Calculated properties

When ZrTiN2Br2 (space group Pmm2) (on the lattice of ZrTiN2Cl2) is calculated with LDA, the calculated smallest direct gap is 0.879 eV. We ran HSE06@PBE on α-Al2S3 (space group P61) and found that its calculated smallest direct gap is 4.298 eV. Measurements on it find a band gap of 4.1 eV (α, 300 K). We ran r²SCAN on MgCdSn2O6 (space group R3) (+3% biaxial strain in the (0001) plane) and found that its calculated smallest direct gap is 1.933 eV. We ran PW91 on trigonal Sc2InAlN4 (space group P3m1) and found that its calculated smallest direct gap is 1.683 eV. We ran HSE06@PBE on cubic LiCdP (space group F-43m) (same cell size and shape as LiZnP) and found that its calculated smallest direct gap is 2.218 eV. Measurements on unstrained LiCdP (half-Heusler, F-43m) find a band gap of 1.3 eV. When a 2D form of Sb3GaSe4Te2 (in-plane strain: +1%, biaxial) is calculated with HSE06@PBE, the calculated smallest direct gap is 0.858 eV. When orthorhombic Pb2BiNbO6 (space group Amm2) is calculated with HSE06@PBE, the calculated smallest direct gap is 2.822 eV. When cubic CdS (space group F-43m) (uniaxially strained by -0.75% along [111]) is calculated with revPBE, the calculated smallest direct gap is 1.174 eV. Measurements on unstrained CdS (sphalerite, F-43m) find a band gap of 2.4 eV.